Si, complex of a substitutional gold impurity and a substitutional aluminum impurity (Au_Si–Al_Si), charge -1, spin 1/2, about Cs symmetry, nucleus: Si with 3 Si at 2.32 to 2.37 Å and 1 Au at 2.40 Å, with the most spin, mean of 2 alike by HSE06 hybrid DFT (remark: the isotropic part lacks core polarization) => ²⁹Si principal hyperfine coupling constant (smallest in magnitude) -69.6 MHz, intermediate-magnitude principal value of the ²⁹Si hyperfine tensor -71.0 MHz, largest-magnitude principal component of A(²⁹Si) -139 MHz